{"compound": "Si", "system": "molybdenum on a lattice site, charge -1, spin 1/2, about D2d symmetry, nucleus: Mo with 4 Si at 2.41 Å, part of the defect and with the most spin", "method": "DD-PBE0 on HSE06 geometries", "remark": "transition-metal guests' couplings missed their lab check; the orbital term is left out, and may be large", "isotropic ⁹⁵Mo hyperfine coupling a [MHz]": 29.7, "axial ⁹⁵Mo hyperfine coupling b (A∥ = a + 2b) [MHz]": -15.7}